First-principles data

* V_O–H complex near the Ge(001)/GeO₂ interface, at a depth of 0.4 Å in amorphous GeO₂ from interface 1: hybrid DFT (HSE06) (remark: one site in one model; not checked against measurements) H dissociation energy to an interstitial site 5.0 Å into a-GeO₂, E_F at the Ge VBM (positive if bound) 0.38 eV